Sc replacing Ce (Sc_Ce) in fluorite ceria was studied in DD-RSH-CAM (remark: this charge state isn't settled), where its distance from the Sc atom to its nearest neighbour, O (charge +3) equals 2.06 Å and its displacement of the Sc atom from the lattice site (charge +3) equals 0.44 Å.